Computed values

According to r2SCAN meta-GGA, TaTi3Si4 (Pm) has a ΔH$_{f}$ of -0.73 eV per atom.

According to DFT-LDA, orthorhombic intermetallic W$_{2}$AlRh (Pmm2, No. 25) has a ΔH$_{f}$ of -0.09 eV per atom.